DFT results

Sc$_{5}$GeTe$_{4}$ [I4/m]
functional: GGA-PBEsol
remark: without LO-TO splitting
ω$_{max}$(Γ): 254 1/cm

PtNi3Cu2Al4 [P3m1]
functional: EAM (force field)
remark: without LO-TO splitting
ω$_{max}$(Γ): 337 1/cm

Ca$_{3}$InO [P6$_{3}$/mmc]
functional: GGA-PBEsol
remark: without LO-TO splitting
ω$_{max}$(Γ): 466 1/cm

K2NaI3 [Immm]
functional: GGA-PBEsol
remark: without LO-TO splitting
ω$_{max}$(Γ): 128 1/cm

TaPd [P4/mmm]
functional: WC
remark: without LO-TO splitting
ω$_{max}$(Γ): 181 1/cm

MgTi$_{2}$Mo [P4/mmm]
functional: GGA-PBEsol
remark: without LO-TO splitting
ω$_{max}$(Γ): 292 1/cm

Nb$_{4}$Pt [C2/m]
functional: SevenNet-0 (machine-learned potential)
remark: without LO-TO splitting
ω$_{max}$(Γ): 170 1/cm

Au$_{3}$InSbBi [P2$_{1}$/m]
functional: GGA-PBEsol
remark: without LO-TO splitting
ω$_{max}$(Γ): 143 1/cm

MgPt$_{5}$Pd$_{2}$ [I4/mmm]
functional: EAM (force field)
remark: without LO-TO splitting
ω$_{max}$(Γ): 384 1/cm

MgCdZnS$_{3}$ [Imm2]
functional: PET-OMat-S+D3(BJ) (machine-learned potential)
remark: without LO-TO splitting
ω$_{max}$(Γ): 374 1/cm

CaHgI₂ [R3̄m]
functional: WC
remark: doubtful: it relaxed to a cell whose proportions differ from the given one's by over 8%; without LO-TO splitting
ω$_{max}$(Γ): 231 1/cm

W$_{4}$Mo$_{2}$C$_{3}$ [Cm]
functional: GGA-PBEsol
remark: without LO-TO splitting
ω$_{max}$(Γ): 741 1/cm